First-principles data

Formula; Symmetry; Case; Theory; Remark; Result
amorphous Al₂O₃ with 7.2 OH/nm²; -; "MoCl5 adsorbed on a full inhibitor layer of 1,3-diisopropylimidazol-2-ylidene (bound by IiPr → IiPr*; 0.9 per nm²), in-plane cell area 1.11 nm²"; transition-state theory on optB88-vdW//r2SCAN+rVV10; "not checked against measurements; one patch of a glass that a learned potential made; the slab has a lower form; with estimated vibrations"; "Arrhenius activation energy of molecular desorption at 400 °C 2.11 eV; log10 of the molecular desorption rate constant in s⁻¹ at 250 °C -0.9; log10 of the molecular desorption rate constant in s⁻¹ at 400 °C 3.6; log10 of the molecular desorption rate constant in s⁻¹ at 550 °C 6.5"
monoclinic indium gallium zinc oxide; #10; missing Zn atom paired with Ga on the Zn site, Ga and Zn ordered in rows, charge -1, atom: O with 3 Ga at 1.85 to 2.03 Å, 2.0 Å from the defect; PBEsol ΔSCF on r2SCAN geometries; such values missed their lab check; "O 1s core-level shift relative to the same site in the perfect crystal -0.40 eV; O 1s XPS chemical shift vs. the mean of all oxygen sites in the defect-free crystal -0.14 eV"